Simulation summary

## Ba2Pd (P-3m1)
isotropic Eliashberg theory in PBEsol results
superconducting Tc within the isotropic approximation to Eliashberg theory: 0.0 K

## Be2CuRu (Fm-3m)
isotropic Eliashberg theory in PBEsol results
superconducting Tc within the isotropic approximation to Eliashberg theory: 0.0 K

## TiW2 (I4/mmm)
isotropic Eliashberg theory in PBEsol results
superconducting Tc within the isotropic approximation to Eliashberg theory: 1.7 K

## L11 AgPd
isotropic Eliashberg theory in PBEsol results
superconducting Tc within the isotropic approximation to Eliashberg theory: 0.0 K

## Al3CuGe2Sc3 (P-62m)
isotropic Eliashberg theory in PBEsol results
superconducting Tc within the isotropic approximation to Eliashberg theory: 0.1 K

## Cu3Tl2Al8Pb2 (I4/mmm)
isotropic Eliashberg theory in r²SCAN results
superconducting Tc within the isotropic approximation to Eliashberg theory: 1.6 K

## AsIrLaO (P4/nmm)
isotropic Eliashberg theory in PBEsol results
superconducting Tc within the isotropic approximation to Eliashberg theory: 0.7 K

## ScB (R-3m)
isotropic Eliashberg theory in PBEsol results
superconducting Tc within the isotropic approximation to Eliashberg theory: 0.0 K